Computed values

When Ba2HfZrO6 [P4/mmm] is calculated with DFT-PBEsol, the volume per atom is 15 Å³/atom.